First-principles data

optB88-vdW//rev-vdW-DF2 gives the elementary step CH₂CC* + * → CHCC* + H* on NiAl(100) with Al termination (remark: not checked against measurements) a reaction energy with each species adsorbed separately of -0.16 eV.